Formula, System, Method, Remark, Change in the ideal tensile strength from the clean boundary's [%]
Pb on Cu sites at the Σ9 (221)[1-10] STGB in fcc Cu, "one Pb atom per 0.39 nm² of GB area, tension normal to the GB at 0 K, lateral lattice parameters fixed, 80-site bicrystal, minimum width 5.1 Å, GB spacing 12 Å", RPBE, "not checked against measurements; the boundary with Pb gave way in part first, so it may depend much on the loading steps", -29.1